First-principles data

dried amorphous SiO2, with strained, exposed Si and 1.4 free OH per nm², C atom (bonded to 2 H, C and S) of intact adsorbed BuSH, coverage 0.69 per nm² by r2SCAN on r2SCAN+rVV10 geometries (remark: one small patch, and a learned potential made the glass; the surface is metastable, as it has a lower form) => Bader charge of C (ground state) -0.09 e, Bader charge of C (with the core hole, counting its charge) -1.05 e, adsorbate's gain of Bader electrons with the core hole (which overstates the charge transfer) 0.14
bare W(110), C atom (bonded to H, O and 2 C) of intact adsorbed iPrOH, coverage 0.88 per nm² by r2SCAN on r2SCAN+rVV10 geometries => Bader charge of C (ground state) 0.43 e, Bader charge of C (with the core hole, counting its charge) -0.64 e, adsorbate's gain of Bader electrons with the core hole (which overstates the charge transfer) 0.43
bare Ge(100), with buckled dimers (p(2×2)), C atom (in CH3; bonded to 3 H, and to Ge of the surface) of reacted AlMe3 (split into C2H6Al (on Ge) and CH3 (on Ge)), coverage 0.78 per nm² by r2SCAN on r2SCAN+rVV10 geometries (remark: other products may be lower) => Bader charge of C (ground state) -0.26 e, Bader charge of C (with the core hole, counting its charge) -1.20 e, adsorbate's gain of Bader electrons with the core hole (which overstates the charge transfer) 0.43
O-covered Ir(111) (0.25 ML, fcc sites, 2×2), C atom (in C2H5Zn; bonded to 3 H and C) of reacted ZnEt2 (split into C2H5Zn (on Ir) and C2H5 (on Ir)), surface concentration Γ = 0.98 nm⁻² by r2SCAN on r2SCAN+rVV10 geometries (remark: other products may be lower) => Bader charge of C (ground state) -0.01 e, Bader charge of C (with the core hole, counting its charge) -1.08 e, adsorbate's gain of Bader electrons with the core hole (which overstates the charge transfer) 0.42
clean InP(110) slab, C atom (in C6H18HfN3; bonded to 3 H and N; one of 6 alike) of the adsorbed product of the step Hf(NMe2)4 → Hf(NMe2)3* + NMe2*, surface concentration Γ = 0.68 nm⁻² by r2SCAN on r2SCAN+rVV10 geometries (remark: the product may have lower forms) => Bader charge of C (ground state) 0.40 e, Bader charge of C (with the core hole, counting its charge) -0.75 e, adsorbate's gain of Bader electrons with the core hole (which overstates the charge transfer) 0.19, range of the initial-state C 1s shifts over the like atoms (highest less lowest) 0.37 eV
gaseous aniline, C atom (bonded to H and 2 C; C-C 1.39 to 1.40 Å; one of 2 alike), single molecule in vacuum by r2SCAN on r2SCAN+rVV10 geometries => Bader charge of C (ground state) 0.14 e, Bader charge of C (with the core hole, counting its charge) -1.23 e
am-HfO2 with a surface OH concentration of 6.7 per nm², C atom (bonded to O and 2 C; one of 2 alike) of intact adsorbed acetylacetone (enol), surface concentration Γ = 0.84 nm⁻² by r2SCAN on r2SCAN+rVV10 geometries (remark: one small patch, and a learned potential made the glass; less sure, as electrons probably drifted into a level that the hole pulls down) => Bader charge of C (with the core hole, counting its charge) -0.28 e, adsorbate's gain of Bader electrons with the core hole (which overstates the charge transfer) 0.23
bare (110)-oriented molybdenum surface, C atom (in C5H5; bonded to H and 2 C, and to Mo of the surface) of the adsorbed product of the step RuCp2 → Ru(C5H5)* + C5H5*, surface concentration Γ = 0.89 nm⁻² by r2SCAN on r2SCAN+rVV10 geometries (remark: the product may have lower forms) => Bader charge of C (ground state) -0.23 e, Bader charge of C (with the core hole, counting its charge) -1.27 e, adsorbate's gain of Bader electrons with the core hole (which overstates the charge transfer) 0.88
AlN(10-10) with 1 ML of NH2 on Al and 1 ML of H on N (1 ML = one per top-layer atom of that element), C atom (in C2H5Al; bonded to 2 H, C and Al) of the adsorbed product of the step N-H* + N-AlEt2* → (N)2AlEt* + C2H6 (earlier: AlEt3 monomer binds at N-H and loses Et as C2H6), surface concentration Γ = 1.08 nm⁻² by r2SCAN on r2SCAN+rVV10 geometries (remark: the product may have lower forms) => Bader charge of C (ground state) -0.63 e, Bader charge of C (with the core hole, counting its charge) -1.30 e, adsorbate's gain of Bader electrons with the core hole (which overstates the charge transfer) 0.15
pristine (0001) facet of α-phase Al2O3, C atom (bonded to 2 H, C and S) of intact adsorbed EtSH, surface concentration Γ = 0.73 nm⁻² by r2SCAN on r2SCAN+rVV10 geometries => Bader charge of C (ground state) -0.10 e, Bader charge of C (with the core hole, counting its charge) -1.08 e, adsorbate's gain of Bader electrons with the core hole (which overstates the charge transfer) 0.11
am-InGaZnO4 with a surface OH concentration of 6.9 per nm², C atom (in C4H10Al; bonded to 2 H, C and Al; C-C 1.53 Å, C-Al 1.97 Å) of reacted AlEt3 (split into C4H10Al (on O) and C2H5 (on Ga)), surface concentration Γ = 0.86 nm⁻² by r2SCAN on r2SCAN+rVV10 geometries (remark: one small patch, and a learned potential made the glass; the surface is metastable, as it has a lower form; other products may be lower) => Bader charge of C (ground state) -0.67 e, Bader charge of C (with the core hole, counting its charge) -1.32 e, adsorbate's gain of Bader electrons with the core hole (which overstates the charge transfer) 0.14
bare Ru(0001), C atom (bonded to 3 H and Si; one of 3 alike) of intact adsorbed SiMe3(OMe), coverage 0.99 per nm² by r2SCAN on r2SCAN+rVV10 geometries => Bader charge of C (ground state) -0.72 e, range of the initial-state C 1s shifts over the like atoms (highest less lowest) 0.39 eV
hydroxylated hexagonal La2O3(0001), with 10.0 OH per nm², C atom (in C9H17N2Zr; bonded to 3 H and N; one of 4 alike) of the adsorbed product of the step O-H* + ZrCp(NMe2)3 → O-Zr(C5H5)(NMe2)2* + HNMe2, coverage 0.83 per nm² by r2SCAN on r2SCAN+rVV10 geometries (remark: one of several forms of this termination; the surface is metastable, as it has a lower form; the product may have lower forms) => Bader charge of C (ground state) 0.39 e, range of the initial-state C 1s shifts over the like atoms (highest less lowest) 0.40 eV
titanium nitride TiN (Fm-3m), C on N's site at the coherent twin boundary through the cations on (111) by r²SCAN => Bader charge of C (on the site nearest the fault plane) -1.94 e, distance from C to its nearest atom (on the site nearest the fault plane) 2.079 Å, Bader charge of C (far from the fault) -1.98 e, distance from C to its nearest atom (far from the fault) 2.099 Å, relaxation volume (far from the fault) 1.2 Å³
β-Si3N4(0001) slab terminated by 6.0 NH2 and 6.0 NH per square nanometer of surface, C atom (in C2H10HfN3; bonded to 3 H and N; one of 2 alike) of the adsorbed product of the step N-Hf(NH2)(NMe2)2* + NH3 → N-Hf(NH2)2(NMe2)* + HNMe2 (earlier: Hf(NMe2)4 binds at N-H and loses NMe2 as HNMe2, then NH3 replaces the grafted group's NMe2 with NH2, releasing HNMe2), surface concentration Γ = 0.67 nm⁻² by r2SCAN on r2SCAN+rVV10 geometries (remark: the product may have lower forms) => Bader charge of C (ground state) 0.39 e, Bader charge of C (with the core hole, counting its charge) -0.75 e, adsorbate's gain of Bader electrons with the core hole (which overstates the charge transfer) 0.11, range of the initial-state C 1s shifts over the like atoms (highest less lowest) 0.12 eV
gaseous cyclohexene, C atom (bonded to 2 H and 2 C; C-C 1.53 Å; one of 2 alike), single molecule in vacuum by r2SCAN on r2SCAN+rVV10 geometries => Bader charge of C (ground state) 0.05 e, Bader charge of C (with the core hole, counting its charge) -1.07 e
clean RuAl(110) slab, C atom (in C4H11NSi; bonded to 3 H and C; C-C 1.51 Å) of reacted SiH3(NEt2) (split into C4H11NSi (on Al and Ru) and 2 × H (on Ru)), surface concentration Γ = 1.00 nm⁻² by r2SCAN on r2SCAN+rVV10 geometries (remark: other products may be lower) => Bader charge of C (ground state) 0.02 e, Bader charge of C (with the core hole, counting its charge) -1.11 e, adsorbate's gain of Bader electrons with the core hole (which overstates the charge transfer) 0.53
Si(111), with one CH3 on each top Si atom, surface C atom (bonded to 3 H and Si; level with the surface's top heavy atom; one of 9 alike) by r2SCAN on r2SCAN+rVV10 geometries => Bader charge of C (ground state) -0.75 e, Bader charge of C (with the core hole, counting its charge) -1.38 e
Pt (Fm-3m), interstitial C at the intrinsic stacking fault on (111) by r²SCAN => Bader charge of C (on the lowest site in the fault) -0.25 e, distance from C to its nearest atom (on the lowest site in the fault) 1.916 Å, Bader charge of C (far from the fault) -0.25 e, distance from C to its nearest atom (far from the fault) 1.913 Å, relaxation volume (far from the fault) 11.1 Å³
4H-SiC, V_C-F_C pair, 4H structure, net charge +1, on one carbon site having 4 silicon atoms 1.89 Å away and another having 4 between 1.88 and 1.90 Å away by r²SCAN => Bader charge of C (mean over 2 atoms 3.3 Å from the defect's centre) -2.67 e, Bader charge of Si (one atom 3.3 Å from the defect's centre) 2.17 e, Bader charge of C (mean over 2 atoms 3.4 Å from the defect's centre) -2.65 e, Bader charge of C (one atom 4.6 Å from the defect's centre) -2.66 e
bare (111)-oriented rhodium surface, C atom (bonded to 3 F, and to Rh of the surface) of intact adsorbed CF3, surface concentration Γ = 1.01 nm⁻² by r2SCAN on r2SCAN+rVV10 geometries => Bader charge of C (ground state) 1.67 e, Bader charge of C (with the core hole, counting its charge) 0.89 e, adsorbate's gain of Bader electrons with the core hole (which overstates the charge transfer) 0.70
ordered Hf0.5Zr0.5O2 (Pc), N_O-C_O pair, polar orthorhombic phase, Hf and Zr in alternate (001) planes, charge +3, on the O site with 2 Hf at 2.04 to 2.13 Å and 1 Zr at 2.17 Å and the O site with 2 Hf at 2.13 to 2.25 Å and 2 Zr at 2.13 to 2.26 Å, atom: C with 1 N at 1.31 Å, 1 O at 1.38 Å, 2 Hf at 2.32 to 2.57 Å and 1 Zr at 2.50 Å, part of the defect by r²SCAN => Bader charge of C (ground state) 0.80 e
an extra C atom in amorphous WSi2, in one cell, at the most stable site, with nearby atoms Si 1.87, Si 1.93, Si 1.98, Si 1.99, Si 1.99 Å away by r²SCAN (remark: a learned potential made the glass) => Bader charge of C -2.80 e, rough partial volume of C 1.5 Å³, largest displacement of a host atom (one of Si) 0.31 Å
gaseous tetrakis(ethylmethylamido)titanium (Ti(NEtMe)4), C atom (bonded to 2 H, N and C; one of 4 alike), single molecule in vacuum by r2SCAN on r2SCAN+rVV10 geometries => Bader charge of C (ground state) 0.50 e, Bader charge of C (with the core hole, counting its charge) -0.68 e